Compound & Case & Theory & Remark & Formation energy of the final state from the neutral site and gas-phase HF [eV] \\
\hline
regular Si-N bond near the nitridated SiO2/4H-SiC interface on either polar face of 4H-SiC & 0.3 Å into the amorphous SiO2 from interface 1, the Si face, (0001), of 4H-SiC against nitrided SiO2, total charge 0, reaction: Si-N + HF → Si-F + H-N & DFT-HSE06 & one path at one site in one model; an end point may not be fully relaxed; not checked against measurements & 1.10 \\